## alpha-alumina, complex formed by a germanium atom occupying an aluminum lattice site and a germanium atom occupying an aluminum lattice site, charge +1, spin 1/2, about C3 symmetry, nucleus: Ge with 6 O at 1.87 to 1.94 Å, part of the defect, 2.84 Å from the atom with the most spin
PBEsol on HSE06 geometries results
remark: this charge is never the stable one
⁷³Ge NQCC (eQV_zz/h): -6.20 MHz
Voronoi spin population of the atom: -0.001 electrons

## amorphous sp²-bonded BN, reaction B-N + H2S → B-SH + H-N of one molecule with one B-N bond, at one 1.42 Å bond picked as typical, with the attacked B bonded to 3 N, and the leaving N to 3 B at angles of 102° and 115° to the bond
r2SCAN on r2SCAN+rVV10 geometries results
remark: the same calculation in r2SCAN+rVV10 missed its lab check on reaction energies; the glass is a bond-switching model; the attacked bond doesn't fully break
ΔE_rxn (vs. free molecule + empty glass, negative = favourable): 1.17 eV